At the PBEsol level, Cd₃SnSe₃Te (Amm2) (remark: without LO-TO splitting) shows a top optical phonon of 149 cm-1.
According to optB86b-vdW, Cr₃Si (Fm-3m) (remark: without LO-TO splitting) has a top optical phonon of 386 cm-1.
At the PBEsol level, Mo₂RhNi (Pmmn) (remark: without LO-TO splitting) shows a top optical phonon of 257 cm-1.
At the r2SCAN level, NaCl-type NpTe (remark: doubtful; without LO-TO splitting) shows a top optical phonon of 139 cm-1.